{"compound": "Ta8Al", "space_group": "I4/mmm", "method": "r2SCAN", "stiffness coefficient c11 [GPa]": 204, "stiffness coefficient c12 [GPa]": 205, "stiffness coefficient c13 [GPa]": 165, "stiffness coefficient c33 [GPa]": 239, "stiffness coefficient c44 [GPa]": 83.2, "stiffness coefficient c66 [GPa]": 54.1}
{"compound": "WCoB", "space_group": "Pnma", "method": "r2SCAN", "stiffness coefficient c11 [GPa]": 604, "stiffness coefficient c12 [GPa]": 271, "stiffness coefficient c13 [GPa]": 188, "stiffness coefficient c22 [GPa]": 557, "stiffness coefficient c23 [GPa]": 240, "stiffness coefficient c33 [GPa]": 654}